GeSi3 [P-4m2], Au on Ge's site, an ordered alloy by r2SCAN (remark: this charge state isn't settled) -> distance between Au and its nearest neighbor Si in the +1 charge state 2.42 angstrom, distance of the Au atom from the lattice site, charge +1 0.04 angstrom